First-principles data

formula; space group; method; bulk modulus [GPa]
Ti3B4C; P63/mmc; DFT (r2SCAN); 257